DFT results

NiSn(BO3)2 [R-3] was studied in DFT-r2SCAN (remark: the magnetic order is undecided), where its largest atomic moment equals 1.70 μB, its magnetisation equals 0.00 T and its lead of parallel spins over the best other order equals 0.0 meV per magnetic atom.
HfAuIn [F$\bar{4}$3m] was studied in DFT-r2SCAN, where its density equals 12.25 g/cm³, its energy above competing phases equals -60 meV/atom and its cohesive energy equals 4.58 eV/atom.
Within DFT-r2SCAN, Sc2W3Ir3 [P4/mmm] is found to have a density of 15.46 g/cm³, an energy above competing phases of 174 meV/atom, a cohesive energy of 7.13 eV/atom and a states at Fermi level of 0.31 per eV per atom.
MnTi$_{2}$I$_{6}$ [P$\bar{3}$m1] was studied in r2SCAN+U+rVV10, where its net magnetic moment equals 0.00 μB/atom.